Crystal  Case  Method  Remark  Result
Pca21-phase Hf0.5Zr0.5O2 doped with 6.25% Y and 6.25% Sc (cation-site basis) and containing 3.12% compensating O vacancies (O-site basis)  stress-free, one quasi-random Hf14Zr14Y2Sc2O62 cell, uniform polarization reversal through the tetragonal structure  PBEsol  not checked against measurements; the polar phase is strongly distorted; probably an upper bound  transition-state energy for polarization switching, relative to the initial polar state 23.2 meV per formula unit
the gas-phase dissociation Cu(dmap) → Cu + dmap  dmap: 1-dimethylamino-2-propoxo  ωB97M-V//ωB97X-D3(BJ)  not checked against measurements  bond dissociation energy (BDE) at 0 K 3.12 eV